We ran PBEsol+D3(BJ) on Be2Zn5S7 (space group R3m, No. 160) (remark: doubtful: it includes the strain energy of another functional's geometry) and found that its E_form is -0.9 eV atom⁻¹.
When LaCr2SiGeC (space group P4mm, No. 99) is calculated with WC (remark: doubtful: it includes the strain energy of another functional's geometry), the E_form is -0.4 eV atom⁻¹.
When VWFe4 (space group F-43m, No. 216) is calculated with DFT-r2SCAN, the E_form is 0.1 eV atom⁻¹.
When C28H32CdO9 (space group C2, No. 5) is calculated with r²SCAN+D3(BJ) (remark: doubtful: the cell isn't fully relaxed), the E_form is -0.4 eV atom⁻¹.
We ran SCAN on CaPtSe3 (space group P63/mmc, No. 194) (remark: doubtful: it includes the strain energy of another functional's geometry) and found that its E_form is -0.8 eV atom⁻¹.
When Ti2Cu2GeSiSb2 (space group P-4m2) is calculated with DFT-r2SCAN, the E_form is -0.3 eV atom⁻¹.
We ran DFT-r2SCAN on La2Mn2Al2C (space group C2/m) (spins ferromagnetic) (remark: doubtful: it includes the strain energy of another functional's geometry) and found that its E_form is -0.2 eV atom⁻¹.
When Sc4TiMnPt6 (space group P-3m1, No. 164) is calculated with DFT-PBEsol, the E_form is -1.0 eV atom⁻¹.
We ran HSE06+D3(BJ) on CF2O3S2 (space group P3121, No. 152) (remark: doubtful: it includes the strain energy of another functional's geometry) and found that its E_form is -1.0 eV atom⁻¹.
When Fe2Co3Pt (space group P-3m1, No. 164) is calculated with PET-OMat-S (machine-learned potential), the E_form is -0.1 eV atom⁻¹.
We ran DFT (LDA) on Ca4Cu4TeSSe4 (space group P-1, No. 2) (remark: doubtful: it includes the strain energy of another functional's geometry) and found that its E_form is -1.1 eV atom⁻¹.
We ran rev-vdW-DF2 on CP2OSe2 (space group P212121) and found that its E_form is 0.4 eV atom⁻¹.
When BaSrPbRuO6 (space group F-43m, No. 216) is calculated with DFT-PBEsol (remark: not the ground state), the E_form is -1.8 eV atom⁻¹.
When NaCdPS4 (space group I-4, No. 82) is calculated with DFT (LDA) (remark: doubtful: it includes the strain energy of another functional's geometry), the E_form is -0.6 eV atom⁻¹.
When monoclinic Nb6C5 (space group C2/m, No. 12) is calculated with DFT-HSE06, the E_form is -0.8 eV atom⁻¹.
We ran rSCAN on CdSc2S4 (space group R-3m, No. 166) (remark: doubtful: it includes the strain energy of another functional's geometry) and found that its E_form is -1.7 eV atom⁻¹.